DFT results

When pyrochlore-type lanthanum zirconate (-2% biaxial strain in the (001) plane) is calculated with r2SCAN, the directionally averaged hole effective mass (harmonic mean) is 0.829 m_0, the strain energy is 11.21 meV per atom and the direction-averaged in-plane stress σip (positive for tension) is -6.374 GPa.
We ran rVV10 on C2CuN2Se2 (space group P21/c) (on the lattice of C2HgN2Se2) and found that its D(E) averaged from about 0.4 eV below to about 0.4 eV above EF is 0.435 states/eV per atom, its spin polarization ratio near the Fermi energy is -8.16 % and its largest on-site spin moment is 0.155 μB.
When rhombohedral In6GaP2Sb5 (space group R3m, no. 160) is calculated with PBEsol, the atomic volume is 31.1 A^3/atom.
We ran v2-sregTM on cubic VCo (space group Pm-3m, no. 221) (+3% uniaxial strain along [111], other dimensions held) and found that its net magnetic moment μ is 0.97 Bohr magnetons per atom.
When tetragonal KCuC2 (space group P4/mmm, no. 123) is calculated with HSE06, the computed electronic band gap is 3.03 eV.
We ran PBEsol on rhombohedral KScSSe (space group R3m, no. 160) and found that its compression modulus is 48 GPa.
When chalcopyrite zinc silicon phosphide (space group I-42d, no. 122) (-1.6% biaxial strain in the (001) plane) is calculated with TASK, the directionally averaged hole effective mass (harmonic mean) is 0.300 m_0. As measured, unstrained ZnSiP2 (I-42d) has a hole mass of 0.4 m_e.
We ran r2SCAN on hexagonal gadolinium(III) oxide (+1.5% biaxial strain in the (10-10) plane, other dimensions held) and found that its net magnetic moment μ is 2.80 Bohr magnetons per atom.